* Sc-Zr-Tc-Zn compound Sc3Zr4Tc16Zn (#156), spin-orbit: if heavy: anisotropic Eliashberg theory in r2SCAN anisotropic Eliashberg Tc (r2SCAN, with any spin-orbit correction) 18.0 K